{"compound": "Ge7Sn/Ge at −0.5% strain", "method": "VASP (PBE)", "remark": "positive if it keeps its carrier in the second material", "conduction-band discontinuity ΔEC [eV]": -0.236}
{"compound": "GaInPAs on Ga3InAs4 at +0.75% strain, cation first", "method": "HSE06 with PBE spin-orbit shift and PBE potential alignment", "remark": "positive if it keeps its carrier in the second material", "conduction-band discontinuity ΔEC [eV]": 0.189}
{"compound": "cation-first GaInP2/GaInAs2 interface with GaInAs2 under +0% strain", "method": "Our DFT code (PBE)", "remark": "positive if it keeps its carrier in the second material", "conduction-band discontinuity ΔEC [eV]": 0.556}